a-C:H with 36 at.% H (modeled as C₉₆H₅₄), reaction C=C + HCl → C(Cl)-CH of one molecule with one C=C bond, at one 1.37 Å bond picked for a low product, with the attacked C bonded to 1 H and 2 C, and the double bond's other C to 3 C at angles of 108° and 127° to the bond, with the molecule beside it, before it reacts | r2SCAN+rVV10 (remark: the glass is a bond-switching model; other bonds change too; the molecule is no longer intact at the start) | Bader charge of the attacked C: -0.08 e | Bader charge of the double bond's other C: 0.03 e | Bader charge of the molecule's Cl: -0.78 e | Bader charge of the transferred H: 0.15 e